Computed values

* MgHg7S4Se4 (space group P3m1, no. 156): r2SCAN computed band gap 0.0 eV
* MnAu3Ga (space group P21/m), no spin: HSE06 computed band gap 0.0 eV
* MnPt2Ga (space group Fm-3m): LDA+SOC computed band gap 0.0 eV
* AgBr3 (space group R-3m, no. 166): WC (remark: doubtful: the gap is so narrow that the bands may be crossed or inverted) computed band gap 0.1 eV